Calculated properties

Formula  Symmetry  Case  Theory  Remark  Electron effective mass [electron masses]
corundum-type In<sub>2</sub>S<sub>3</sub>  -  -0.75% uniaxial strain along [0001]  LDA  doubtful: the gap is so narrow that the bands may be inverted  0.06
tetragonal SrSnO<sub>3</sub>  I4/mcm  +3% biaxial strain in the (001) plane  r2SCAN  -  0.28